Computed values

With r2SCAN ΔSCF, we obtain for a Ga atom (neighbours O at 1.82, 1.86 and 1.88 Å; H at 1.55 Å; nearest metal Ga at 3.14 Å; 1.55 Å from the defect) at an O vacancy holding one H (charge +1; as H on metal; the missing O was bonded to 3 Ga; nearest metals Ga at 1.8 Å, Ga at 2.3 Å, Ga at 3.1 Å, Zn at 3.1 Å and Ga at 3.5 Å) in amorphous Ga-Zn-O with Ga:Zn = 5:1 (remark: not checked against measurements; a learned potential made the glass; without the cell's charged background, about 0.2 eV higher per unit of positive charge) a Ga 2p BE shift vs. mean Ga BE of the defect-free film of 0.20 eV.
With r2SCAN+rVV10, we obtain for H-adsorbed NbN(100) (θ = 10.3 H/nm², initially adsorbate-free surface) (surface unit cell of 0.78 nm²) (remark: a rebuilt layer, which a real surface needn't reach) a mean atoms-in-molecules (AIM) charge by Bader partitioning for added H with Nb coordination number 1 of -0.49 e and an average H–Nb distance for added H with 1 bonded Nb neighbours of 1.825 Å.
With r²SCAN, we obtain for CoSi2 (Fm-3m) (fluorite, sheared on the (110) plane in the [001] direction, all other stresses relaxed to zero) (remark: this method missed its lab check; the structure may change to another form before the highest stress; in r2SCAN an instability sets in before the peak) a τ_ideal (true shear stress, first peak) of 24.4 GPa and a ratio of ideal shear strength to shear modulus of 0.234.
With HSE06 on r2SCAN+rVV10 geometries, we obtain for wurtzite AlN co-doped with Mg (16.7% of cation sites) and Sn (16.7% of cation sites) (unstressed, one Al32Mg8Sn8N48 SQS, +P to −P along the lowest unconstrained path located, 48 f.u. switched) (remark: not checked against measurements) a ferroelectric switching barrier of 71.7 meV per formula unit.